monoclinic Sn2PbSiO8 [C2/m] / HSE06 / calculated lowest direct band-gap energy E_dir 1.954 eV
tetragonal CuNi4AlP [P4/mmm] / HSE06 (remark: doubtful: it includes the strain energy of another functional's geometry) / E_form -0.48 eV atom⁻¹
PdPtS4Cl4 [P-1] / r2SCAN+D3(BJ) / E_form -0.51 eV atom⁻¹
rhombohedral CdSiF6 [R-3] / PET-MAD-S 1.6 (machine-learned potential) / atomic volume 12.3 Å3/atom